DFT results

Within HSE06, the (11-20) surface of YScAu2Ga2 (space group P-3m1) (6.6 Å film) is found to have a D(E) averaged from about 0.2 eV below to about 0.2 eV above E_F of 0.566 states/eV per atom.
A (010) surface slab of intermetallic Ag₅Sn (~9 Å thick ({110} of the parent cubic lattice), outermost Ag replaced by Cu) was studied in GGA-PBEsol, where its D(E) averaged from about 0.2 eV below to about 0.2 eV above E_F equals 0.252 states/eV per atom.
Within HISS, intermetallic NbW₂ (space group Cmmm) is found to have a D(E) averaged from about 0.2 eV below to about 0.2 eV above E_F of 0.375 states/eV per atom.
the intermetallic Nb₆WPd(100) surface (space group I4/mmm) (slab thickness = 4.6 Å) was studied in HSE06, where its D(E) averaged from about 0.2 eV below to about 0.2 eV above E_F equals 1.007 states/eV per atom.
Within r²SCAN+SOC, the (100) surface of Zr2AuGe2 (space group P4/mbm) (13.6 Å film) is found to have a D(E) averaged from about 0.2 eV below to about 0.2 eV above E_F of 0.530 states/eV per atom.
the intermetallic AuIn₆Bi₂(110) surface (space group P2/m) (slab thickness = 7.6 Å) was studied in r²SCAN+rVV10, where its D(E) averaged from about 0.2 eV below to about 0.2 eV above E_F equals 0.346 states/eV per atom.
intermetallic Sc₄AgCu (space group P4/mmm) was studied in r²SCAN (remark: doubtful), where its D(E) averaged from about 0.2 eV below to about 0.2 eV above E_F equals 0.904 states/eV per atom.
Within rVV10, a sheet of PdSnSe4 (space group P2/m) (3 layers) is found to have a D(E) averaged from about 0.2 eV below to about 0.2 eV above E_F of 0.220 states/eV per atom.
the Zr₂TaSiC₄(112̄0) surface (space group P3m1) (slab thickness = 8.5 Å) was studied in r²SCAN+rVV10, where its D(E) averaged from about 0.2 eV below to about 0.2 eV above E_F equals 0.259 states/eV per atom.
Within optB88-vdW, the (11-20) surface of TaVB4 (space group P6/mmm) (9.1 Å film) is found to have a D(E) averaged from about 0.2 eV below to about 0.2 eV above E_F of 0.384 states/eV per atom.
the intermetallic RuPt₂Al₄(0001) surface (space group R3̄m) (slab thickness = 13.7 Å) was studied in HSE12s+SOC, where its D(E) averaged from about 0.2 eV below to about 0.2 eV above E_F equals 0.330 states/eV per atom.
Within mTASK, a (100) slab of NdCoSb₂ (neodymium cobalt antimonide) (space group P4/nmm) (slab thickness = 4.3 Å) is found to have a D(E) averaged from about 0.2 eV below to about 0.2 eV above E_F of 0.864 states/eV per atom, a near-E_F spin polarization of 64.48 % and a maximum site-projected spin moment of 3.112 μ_B.
Within HSE06, intermetallic Mn₂FeAl₃ (space group P4/mmm) is found to have a D(E) averaged from about 0.2 eV below to about 0.2 eV above E_F of 0.288 states/eV per atom, a near-E_F spin polarization of -28.14 % and a maximum site-projected spin moment of 3.499 μ_B.
Within r²SCAN+SOC, the intermetallic Ta₄W(100) surface (space group I4/m) (slab thickness = 3.6 Å) is found to have a D(E) averaged from about 0.2 eV below to about 0.2 eV above E_F of 1.320 states/eV per atom.
Within LDA, the intermetallic MgZr₂Rh(110) surface (space group P4mm) (slab thickness = 9.1 Å) is found to have a D(E) averaged from about 0.2 eV below to about 0.2 eV above E_F of 0.880 states/eV per atom.
intermetallic Pt₃Au₂Cu₄ (space group C2/m) was studied in BEEF-vdW, where its D(E) averaged from about 0.2 eV below to about 0.2 eV above E_F equals 0.380 states/eV per atom.
Within HSE06, Cu₂GeSeTe₂ (space group Imm2) is found to have a D(E) averaged from about 0.2 eV below to about 0.2 eV above E_F of 0.105 states/eV per atom.
The (10-10) surface of Pd3AgCu2 (space group P-3m1) (4.7 Å film) was studied in GGA-PBEsol, where its D(E) averaged from about 0.2 eV below to about 0.2 eV above E_F equals 0.827 states/eV per atom.
the intermetallic Pt₈Sn(001) surface (space group I4/mmm) (slab thickness = 5.9 Å) was studied in GGA-PBEsol, where its D(E) averaged from about 0.2 eV below to about 0.2 eV above E_F equals 1.165 states/eV per atom.
the Ti₄GeC₂Bi(112̄0) surface (space group P6̄m2) (slab thickness = 4.7 Å) was studied in vdW-DF2, where its D(E) averaged from about 0.2 eV below to about 0.2 eV above E_F equals 0.612 states/eV per atom.
Within r²SCAN+SOC, the intermetallic IrRhAl₂(110) surface (space group Fm3̄m) (slab thickness = 8.4 Å) is found to have a D(E) averaged from about 0.2 eV below to about 0.2 eV above E_F of 0.448 states/eV per atom.
Within r²SCAN+SOC, the intermetallic BaMg₂Au(112̄0) surface (space group R3m) (slab thickness = 4.8 Å) is found to have a D(E) averaged from about 0.2 eV below to about 0.2 eV above E_F of 0.676 states/eV per atom.
Within r²SCAN, the Pd₆Ge₂As(101̄0) surface (space group P6̄2m) (slab thickness = 11.9 Å) is found to have a D(E) averaged from about 0.2 eV below to about 0.2 eV above E_F of 0.280 states/eV per atom.
Within LDA, the Sr₂NiO₃Cl(100) surface (space group P4/nmm) (slab thickness = 5.7 Å) is found to have a D(E) averaged from about 0.2 eV below to about 0.2 eV above E_F of 0.359 states/eV per atom, a near-E_F spin polarization of -25.28 % and a maximum site-projected spin moment of 0.878 μ_B.